## alpha-lithium aluminum oxide (R-3m), (11-20) face, 4.2 Å thick layer
revPBE results
computed energy gap: 2.57 eV

## GaBN2 (R3m), (11-20) face, 5.8 Å thick layer
DFT (PBEsol) results
electron affinity (EA): 3.29 eV

## NiCoSi2 (Pmn2_1), (010) face, 10.3 Å thick layer
DFT (PBEsol) results
E_surf: 2.92 J/m²

## lithium bismuthate (LiBiO3) (R-3c)
HSE06@PBE results
remark: doubtful
computed largest gap near EF: 1.495 eV
expt.: LiBiO3 (Pccn): optical gap 1.63 eV (diffuse reflectance)

## sulfur (S) (Pm-3m)
DFT (PBEsol) results
unit cell dimension a: 2.542 Å
density: 3.240 g/cc
⟨dNN⟩: 2.542 Å
average distance d_avg from S to the 6 nearest atoms: 2.542 Å
expt.: S (S8 molecular solid, Fddd): density 2.07 g/cm³ (298 K)

## Ge3Si5 (P3m1), neutral V_Si center (site 3 of 5), 32-atom supercell
GFN1-xTB (tight binding) results
computed energy gap between occupied and unoccupied states: 0.000 eV

## MnP-type platinum silicide, (001) face, 8.9 Å thick layer
BLYP results
electronic density of states near the Fermi level (within about 0.2 eV): 0.396 states/eV per atom

## silver (Ag), (0001) surface slab, ca. 7 Å thick, outermost silver exchanged for indium
DFT (PBE) results
vacuum work function: 3.68 eV